Simulation summary

Within LDA, YIrAl4Si2 (space group P4/mmm) is found to have a density of electronic states g(E) within roughly 0.2 eV on either side of the Fermi level of 0.315 states/eV per atom.